Computed values

Formula & Space group & Case & Method & Work function Φ [eV] \\
\hline
Au2 Ta1(0001) & P6/mmm & - & DFT-r2SCAN & 4.44 \\
Ga1 La1 Pt2 Si1(112) & P4/nmm & - & DFT-r2SCAN & 3.84 \\
Ga3 Nd3 Pt8(40-1) & C2/m & - & DFT-r2SCAN & 3.58 \\
Fe3GaAl2 & P4/mmm & (102) surface & DFT-r2SCAN & 4.38 \\
Cr1 Ni1 P1(110) & Pnma & - & DFT-r2SCAN & 4.70 \\
Co1 Nb4 Si1(112) & P4/mcc & non-spin-polarized & DFT-r2SCAN & 4.14 \\
As1 Co1 Mn1(100) & Pnma & alternate slab termination & DFT-r2SCAN & 3.71 \\
Al1 Ti2 Zn1(203) & P4/mmm & - & DFT-r2SCAN & 4.23 \\
Cu13Ga2 & P-1 & (2-10) surface & DFT-r2SCAN & 4.83 \\
NiIn5 & Pmma & (101) surface, no spin & DFT-r2SCAN & 4.31 \\
Al1 Co3 Mn2(10-12) & P-3m1 & - & DFT-r2SCAN & 4.61 \\
Ta1 Tc1(100) & Pm-3m & - & DFT-r2SCAN & 3.12 \\